DFT results

Task: estimate the PET-MAD-S 1.6 (machine-learned potential) result for ordered Ge0.625Si0.375 (P3m1, no. 156).
Answer: lowest optical phonon at the zone centre (negative if imaginary) 58.45 cm⁻¹

Task: estimate the rev-vdW-DF2 result for ZnPbSSe (P3m1, no. 156) (under uniaxial strain of -3% in the [0001] direction).
Answer: lowest optical phonon at the zone centre (negative if imaginary) 14.26 cm⁻¹

Task: estimate the PBEsol result for Ni2Sc (Fd-3m, no. 227).
Answer: lowest optical phonon at the zone centre (negative if imaginary) 112.8 cm⁻¹

Q: What does PET-OMat-S (machine-learned potential) give for Y3V3Tl2C2 (P-4m2)?
A: The lowest optical phonon at the zone centre (negative if imaginary) is 64.44 cm⁻¹.